Computed values

rutile TiO$_{2}$ with 1 Y_Ti and 1 H_i per 16-f.u. cell, lowest in energy of the arrangements tried, relaxed to σ$_{ij}$ = 0, P1 space group, indexed on the ideal rutile cell with a ≤ b; r²SCAN+rVV10 (remark: this method missed its lab check; the rutile cell can't hold a distortion that may lower it; the cell is polar, so this may be a frozen ferroelectric's response; undoped rutile TiO2 comes out much too soft); soft TO mode frequency for E ∥ a: 42 cm^-1; soft-mode frequency along the b axis: 49 cm^-1; ω$_{soft}$ (E ∥ c): 54 cm^-1; soft-mode share of the a-axis lattice permittivity: 0.26; Δε$_{soft}$/ε$_{ion}$ along b: 0.43; relative weight of the soft mode in the phonon part of the permittivity (E ∥ c): 0.11
gaseous PbF3⁻, singlet, anion of: lead trifluoride; ωB97X-D3(BJ); lead–fluorine distance (centre to ligand): 2.119 Å; angle between two Pb–F bonds: 97 deg
polar orthorhombic (Pca21) Hf0.5Zr0.5O2 with Ca on 3.12% of the cation sites and compensating vacancies on 1.56% of the O sites, (111) film at +1% biaxial strain, one quasi-random Zr16Hf15CaO63 cell, uniform polarization reversal with oxygen crossing the cation planes, through Pbcm; r²SCAN+rVV10; V$_{TS}$ per cation: 33.49 Å3; computed E$_{gap}$ (at the transition state): 3.9 eV
Si$_{30}$C$_{10}$O$_{55}$H$_{30}$ supercell representing OSG (SiCOH) with 1 terminal methyl per 3 Si, reaction Si-CH3 + H2 → Si-H + CH4 of one molecule with one Si-CH3 bond, minimum from a search over such bonds; r²SCAN+rVV10 (remark: this method missed its lab check on reaction energies; the glass is a bond-switching model); ΔE$_{rxn}$ (vs. free molecule + empty glass, by-product removed to the gas phase, negative = favourable): -0.12 eV
the gas-phase dissociation CuCl(N2)⁺ → CuCl⁺ + N2; ωB97M-V//ωB97X-D3(BJ) (remark: not checked against measurements; unsure, as CCSD(T) disagrees); 0 K dissociation energy: 1.16 eV
gaseous ZnCl2(NHMe2), name: dichloro(dimethylamine)zinc; binary-encounter-Bethe (BEB) theory on Hartree-Fock orbitals with an ωB97M-V threshold (remark: not checked against measurements); ionization rate constant K$_{iz}$ for Maxwellian electrons at T$_{e}$ = 2 eV: 4e-16 m³/s; ionization rate constant K$_{iz}$ for Maxwellian electrons at T$_{e}$ = 3 eV: 3.4e-15 m³/s; ionization rate constant K$_{iz}$ for Maxwellian electrons at T$_{e}$ = 5 eV: 2.2e-14 m³/s; ionization rate constant K$_{iz}$ for Maxwellian electrons at T$_{e}$ = 10 eV: 1.1e-13 m³/s
N-doped amorphous In-Ga-O (one N_O, In:Ga = 2:1), O site originally coordinated by Ga (1.83 Å) and two In (2.11 and 2.19 Å); HSE06 (relaxed in HSE06) (remark: a learned potential made the glass; not checked against measurements, and a related check on crystals missed; one site in one model); effective two-electron correlation energy (U_eff): 0.53 eV
the gas-phase dissociative ionization e⁻ + Pd(PF3)2 → Pd(PF3) + PF3⁺ + 2 e⁻; PBE0-D3(BJ)//ωB97X-D3(BJ) (remark: not checked against measurements); thermochemical reaction threshold ΔE(0 K): 12.52 eV
diamond-cubic Ge (Fd-3m), Ag on Ge's site, net spin 2 μB at charge -1 and 1 μB at charge -2; HSE06 hybrid DFT (remark: the spin is unsure); ε(−/2−) − E$_{v}$: 0.53 eV; E$_{c}$ − ε(−/2−): 0.26 eV [experiment: Ge (Fd-3m): defect level below the conduction band 0.28 eV (for Ag, acceptor, second of three levels), defect level below the conduction band 0.144 eV (for Ag, acceptor, 2-/3-, substitutional, DLTS)]
Si(111) whose top-layer Si atoms each carry one F, etch step (*Si)SiF3 + F2(g) → *SiF + SiF4(g) (F2 breaking the last Si-Si back bond; once the site has reacted with 2 F2), 1.15 nm² surface cell; rev-vdW-DF2//r²SCAN+rVV10 (remark: not checked against measurements; a better way to the gas may need less; an adsorbed atom starts beneath the surface; other bonds change too; the product probably lies well above its usual form); product desorption energy: 0.28 eV
OH/H$_{2}$O-terminated GaN(0001) (3:1, one ligand on every top Ga) after OH-to-F exchange at 2.9 sites/nm², 1.05 nm² surface cell; rev-vdW-DF2//r²SCAN+rVV10 (remark: the polar slab has an unscreened field; the starting surface has a lower form); vacuum level shift relative to the unmodified surface, referenced to the electrostatic potential deep in the slab: 0.42 eV
InGaZnO$_{4}$ in the amorphous phase, Ga atom (bonded to 4 O; 3.89 Å from the defect) at an O vacancy (charge 0; the missing O was bonded to 2 In and 1 Ga; nearest metals In at 1.9 Å, In at 1.9 Å, Ga at 3.0 Å, In at 3.1 Å and Ga at 3.5 Å); r2SCAN meta-GGA (remark: such values missed their lab check; a learned potential made the glass); nuclear quadrupole coupling constant C_Q of ⁷¹Ga: 15.4 MHz; quadrupolar asymmetry parameter η$_{Q}$: 0.80
tetragonal P42/nmc phase of ZrO$_{2}$ with 12.5% of its cations replaced by Si atoms clustered on adjacent sites, variable-cell relaxation to zero stress, Zr$_{28}$Si$_{4}$O$_{64}$ supercell; r2SCAN meta-GGA (remark: not checked against measurements; the tetragonal cell is distorted, and is tetragonal only on average); direction-averaged optical permittivity: 4.86
sinoite (Si$_{2}$N$_{2}$O), missing O atom, charge +1, spin 1/2, about Cs symmetry, nucleus: Si with 3 N at 1.69 to 1.70 Å, with the most spin, mean of 2 alike; r²SCAN on HSE06 geometries (remark: this charge is never the stable one; the isotropic part lacks core polarization); ²⁹Si Fermi contact term: -192 MHz; ²⁹Si anisotropic hyperfine parameter b (with A∥ = a + 2b): -22.0 MHz
bare Cu(111), reaction Hf(MeCp)2Me(OMe) → Hf(MeCp)2(OMe)* + Me* (Hf(MeCp)2Me(OMe) = methoxo(methyl)bis(methylcyclopentadienyl)hafnium) at a full inhibitor layer of butylphosphonic acid (bound by BuPO3H2 → PC4H10O3* + ½ H2; 5.4 per nm²), 1.48 nm² cell; rev-vdW-DF2//r²SCAN+rVV10 (remark: not checked against measurements; a product has no bond to the surface, and might desorb; a surface atom is drawn up, over an unknown barrier; the inhibitors move aside, over an unknown barrier); energy of the adsorbed products relative to the separated reactants: 2.10 eV
amorphous In-Zn oxide (In:Zn = 5:1), In atom (neighbours O at 2.10, 2.15, 2.18 and 2.19 Å; nearest metal In at 3.15 Å; 2.02 Å from the defect) with the most spin in its sphere at an O vacancy (charge +1; the missing O was bonded to 3 In; nearest metals In at 2.0 Å, In at 2.0 Å, In at 2.3 Å, Zn at 3.4 Å and Zn at 3.5 Å); LAK on r²SCAN geometries (remark: not checked against measurements; a learned potential made the glass; it may ionize in a larger cell; the isotropic part lacks core polarization; this form is never the stable one in HSE06); isotropic part of the ¹¹⁵In hyperfine tensor: 2920 MHz; ¹¹⁵In hyperfine coupling tensor principal component (smallest in magnitude): 2850 MHz; principal hyperfine parameter A$_{ii}$ of ¹¹⁵In (second largest in magnitude): 2855 MHz; principal value of A(¹¹⁵In) with the largest magnitude: 3056 MHz
the aqueous conversion of [Al(C5H7O2)(OH)(H2O)3]⁺ (octahedral, singlet, ligand bound by 2 carbonyl O) to [Al(C5H7O2)(OH)(H2O)2]⁺ (trigonal bipyramidal, singlet, ligand bound by 2 carbonyl O), balanced by liquid water; ligand, in any protonation state: acetylacetonate; LC-ωPBE-D3(BJ)/SMD//B3LYP-D4 with no outer waters (remark: not checked against measurements); ΔG⦵ at 25 °C: 7.9 kJ/mol
wurtzite GaN with 2.08% Zn on the cation sublattice and 2.08% O on the anion sublattice, zero stress, single Ga$_{47}$ZnN$_{47}$O SQS, homogeneous polarization switching via the nonpolar h-BN-like phase; HSE06 on r²SCAN+rVV10 geometries (remark: not checked against measurements); ferroelectric switching barrier: 476.6 meV per formula unit
shorted BaTiO$_{3}$-based FeCAP (P4mm phase, (001) orientation) with Rh(001) electrodes, film: 16 cation layers, terminations: TiO$_{2}$ (bottom) and BaO (top), electrodes: fcc Rh strained to the film, model: abrupt single-domain, polarization: up, spontaneously reversed from down; RPBE on r²SCAN+rVV10 geometries (remark: not checked against measurements); normal component of the electric field within the film (negative if directed against the polarisation): 0.9 MV/cm
*CH$_{2}$CHCHCH$_{2}$O → *CH$_{2}$CHCHCHO + *H over Rh(211); RPBE//rev-vdW-DF2 (remark: not checked against measurements); energy change of the surface reaction, each species adsorbed on its own: -0.82 eV
V_O–N complex near the a-Al$_{2}$O$_{3}$/a-InGaZn$_{4}$O$_{7}$ interface, distance from interface 2 into the amorphous Al$_{2}$O$_{3}$: 0.4 Å; HSE06 hybrid DFT (remark: one site in one model; a nearby site is lower; a lower state of another sort isn't counted; includes a wider rearrangement of the stack; an unsure charge correction; a lower structure may be missing; not checked against measurements); binding energy E$_{b}$ referenced to an isolated N atom, positive for a bound state, for the Fermi level at the valence band maximum of amorphous InGaZn$_{4}$O$_{7}$: 0.55 eV; energy released on binding a free N atom, with the Fermi level at mid-gap of amorphous InGaZn$_{4}$O$_{7}$: 1.79 eV; binding energy with respect to atomic N (positive = exothermic binding) at E$_{F}$ = E$_{C}$ of amorphous InGaZn$_{4}$O$_{7}$: 4.92 eV
Nb (Im-3m), free-standing 2.99 nm thick (100) film, 18 atomic layers, 300 K, current along [001]; r2SCAN meta-GGA (remark: not checked against measurements); G$_{ball}$/W: 55.2 G₀/nm; Sharvin conductance per unit area: 1.43 ×10¹⁵ S/m²; ballistic conductance per unit area relative to bulk: 0.750; conductivity ratio σ/σ$_{bulk}$ assuming equal, constant relaxation times: 0.631
aqueous cleavage of the Ge-O bond of Ge(OH)3-OSiH3 (a cluster model of SiGe's oxide) by HF2⁻ with NH4⁺, microsolvated by 3 additional H2O, c(preassociated etchant) = 1 mol/L, associative path; ωB97M-V/SMD//B3LYP-D4 (remark: this method missed its lab check; in ωB97M-V/SMD it lies below a neighboring minimum, so is no barrier from that side); Gibbs free energy of the second transition state (H transfer) relative to the separated reactants at 25 °C: 13.8 kJ/mol
the aqueous cleavage of the Si-B bond of SiH2(OH)-BH3⁻ (a cluster model of boron-doped silicon) by HF, 3 further explicit waters, etchant at 1 mol/L, direct path with no adduct; PBE0-D3(BJ)/SMD//B3LYP-D4 (remark: this method missed its lab check); Gibbs energy of activation at 25 °C taken as the largest increase from the reactants or any preceding minimum: 73.2 kJ/mol; log10(k$_{Eyring}$/s⁻¹) per bond at 25 °C with 1 mol/L etchant: 0.0